DFT results

We ran BEEF-vdW on Ga substituting for Mn (next to 4 Co and 4 Mn) in Mn2CoAl (space group F-43m) (1 in 16) and found that its substitution energy is -0.57 eV.